When a parallel bilayer of GaS in AbbA BccB stacking (sites lettered from the bottom, anions in capitals, doped by two symmetric gates, carriers at 300 K, atoms held fixed) is calculated with rev-vdW-DF2 (remark: not checked against measurements; rough if the carriers fill a light pocket), the Fermi level measured upward from the valence band edge for a 2D hole concentration of 3×10¹³ cm⁻² is 31 meV, the Fermi level measured upward from the valence band edge for a 2D hole concentration of 1×10¹³ cm⁻² is 64 meV, the Fermi level measured upward from the valence band edge for a 2D hole concentration of 0.3×10¹³ cm⁻² is 96 meV, the E_F − E_CBM at an electron doping of 0.3×10¹³ cm⁻² is -33 meV, the E_F − E_CBM at an electron doping of 1×10¹³ cm⁻² is 7 meV and the E_F − E_CBM at an electron doping of 3×10¹³ cm⁻² is 60 meV.

We ran rev-vdW-DF2 with spin-orbit coupling on an anti-aligned SnSe2 bilayer in the AbC AcB registry (stacking written from the bottom layer up, anion sites capitalized, field-effect doping with two symmetric gates, 300 K electronic temperature, no relaxation upon doping) (remark: not checked against measurements; rough if the carriers fill a light pocket) and found that its Fermi level measured upward from the valence band edge for a 2D hole concentration of 3×10¹³ cm⁻² is -13 meV, its Fermi level measured upward from the valence band edge for a 2D hole concentration of 1×10¹³ cm⁻² is 19 meV, its Fermi level measured upward from the valence band edge for a 2D hole concentration of 0.3×10¹³ cm⁻² is 52 meV, its E_F − E_CBM at an electron doping of 0.3×10¹³ cm⁻² is -37 meV, its E_F − E_CBM at an electron doping of 1×10¹³ cm⁻² is 3 meV and its E_F − E_CBM at an electron doping of 3×10¹³ cm⁻² is 60 meV.

When a 4-layer stack of InSe in AbbA BccB AbbA BccB stacking (stacking written from the bottom layer up, anion sites capitalized, field-effect doping with two symmetric gates, 300 K electronic temperature, no relaxation upon doping) is calculated with LDA (remark: not checked against measurements; rough if the carriers fill a light pocket), the Fermi level measured upward from the valence band edge for a 2D hole concentration of 3×10¹³ cm⁻² is 9 meV, the Fermi level measured upward from the valence band edge for a 2D hole concentration of 1×10¹³ cm⁻² is 45 meV, the Fermi level measured upward from the valence band edge for a 2D hole concentration of 0.3×10¹³ cm⁻² is 79 meV, the E_F − E_CBM at an electron doping of 0.3×10¹³ cm⁻² is 78 meV, the E_F − E_CBM at an electron doping of 1×10¹³ cm⁻² is 163 meV and the E_F − E_CBM at an electron doping of 3×10¹³ cm⁻² is 430 meV.

When a 3-monolayer-thick WSe2 film stacked as AbA CaC AbA (stacking written from the bottom layer up, anion sites capitalized, field-effect doping with two symmetric gates, 300 K electronic temperature, no relaxation upon doping) is calculated with r2SCAN+rVV10 (remark: not checked against measurements; rough if the carriers fill a light pocket), the Fermi level measured upward from the valence band edge for a 2D hole concentration of 3×10¹³ cm⁻² is -68 meV, the Fermi level measured upward from the valence band edge for a 2D hole concentration of 1×10¹³ cm⁻² is -12 meV, the Fermi level measured upward from the valence band edge for a 2D hole concentration of 0.3×10¹³ cm⁻² is 29 meV, the E_F − E_CBM at an electron doping of 0.3×10¹³ cm⁻² is -67 meV, the E_F − E_CBM at an electron doping of 1×10¹³ cm⁻² is -34 meV and the E_F − E_CBM at an electron doping of 3×10¹³ cm⁻² is 1 meV.